Simulation summary

When the reaction MoOBr2* → MoBr2* + O* on Mo(321) is calculated with harmonic transition-state theory on rev-vdW-DF2 (remark: this method missed its lab check on barriers; further bonds break past the saddle), the log10 kb (s⁻¹ per site, unit coverages) at 300 °C is 5.7.